Simulation summary

gas-phase dissociative electron attachment e⁻ + HtBu-amd → tBu-amd + H⁻, parent molecule: N,N'-di-tert-butylacetamidine by ωB97M-V//ωB97X-D3(BJ) (remark: not checked against measurements) -> thermochemical threshold energy at 0 K 3.42 eV
reaction CF$_2$CFCF$_2$(g) + e⁻ → CF$_2$CFCF⁺(g) + F⁻(g) + e⁻, parent molecule: pentafluoroallyl radical by CCSD(T)//ωB97X-D3(BJ) (remark: not checked against measurements) -> thermochemical threshold energy at 0 K 10.07 eV
gas-phase dissociative electron attachment e⁻ + TiCp(NMe2)3 → TiCp(NMe2)2 + NMe2⁻ by r²SCAN-D4//ωB97X-D3(BJ) (remark: not checked against measurements) -> thermochemical threshold energy at 0 K 2.36 eV
gas-phase dissociative electron attachment e⁻ + Mo(EtCp)(CO)(NO) → Mo(EtCp)(CO)⁻ + NO by r²SCAN-D4//ωB97X-D3(BJ) (remark: not checked against measurements; a ground state's spin is unsure) -> thermochemical threshold energy at 0 K 2.84 eV
gas-phase dissociative ionization e⁻ + LaCl2(NHMe) → LaCl2 + NHMe⁺ (rearranged) + 2 e⁻ by B2GP-PLYP-D3(BJ)//ωB97X-D3(BJ) (remark: not checked against measurements) -> thermochemical threshold energy at 0 K 9.84 eV
gas-phase ion-pair formation e⁻ + SbCl2(OEt) → SbCl(OEt)⁺ + Cl⁻ + e⁻ by PBE0-D3(BJ)//ωB97X-D3(BJ) (remark: not checked against measurements) -> thermochemical threshold energy at 0 K 7.55 eV
gas-phase ion-pair formation e⁻ + AlCl2(NMe3) → AlCl2⁻ + NMe3⁺ + e⁻ by B2GP-PLYP-D3(BJ)//ωB97X-D3(BJ) (remark: not checked against measurements) -> thermochemical threshold energy at 0 K 6.89 eV
reaction Si$_2$HCl$_5$(g) + e⁻ → SiHCl$_2$SiCl$_2$⁺(g) + Cl⁻(g) + e⁻, parent molecule: pentachlorodisilane by r²SCAN-D4//ωB97X-D3(BJ) (remark: not checked against measurements) -> thermochemical threshold energy at 0 K 8.48 eV